First-principles data

Janus SSeSn by PBE+D3(BJ) => cell length a 3.754 Å, cell parameter along the c axis 5.908 Å, density 5.291 g/cm^3, mean nearest-neighbour (NN) spacing 2.643 Å, average bond length from Sn to its 6 closest atoms 2.657 Å
(010) GePdPtSi surface (space group Pmc21, no. 26), 6.2 Å thick by DFT (PBE) => surface energy per unit area 1.6 J m-2
Fe3Ni4 (space group R3m, no. 160), Mo_Fe defect (site 2 of 3), 16.7% Mo substitution by DFT (PBE) => cell length a 2.547 Å, cell parameter along the c axis 43.61 Å, average of the 12 shortest interatomic distances from the doping site 2.625 Å, atomic volume change ΔΩ/Ω0 3.204 %
diamond (C), (111) surface plane, H-passivated thin film, t = 10.3 Å by DFT (PBE) => VBM depth below vacuum 3.6 eV